{"formula": "NaBaNb2O6", "sg": "Fm-3m, No. 225", "case": "gap: HSE06, wavelength: 222, period: 90, width: 27, height: 134", "xc": "Meep, on r2SCAN", "extinction ratio of the wire-grid polarizer at 222 nm [dB]": 30.2, "wire-grid pass-axis transmission (222 nm) [%]": 45}